DFT results

formula, system, functional, remark, "surface segregation energy from the 6th atomic layer, negative if favorable [eV]", "subsurface segregation energy from layer 6 to layer 2, negative if favored [eV]", "ΔE_seg from layer 6 to layer 3, negative when the atom prefers layer 3 [eV]", "segregation energy from the sixth to the fourth atomic layer, negative if favourable [eV]"
clean GaAs(110), "neutral Mg atom on Ga's site, 1.35 nm² cell", rev-vdW-DF2//r2SCAN+rVV10, r2SCAN+rVV10 missed its lab check, -0.09, -0.15, 0.01, -0.01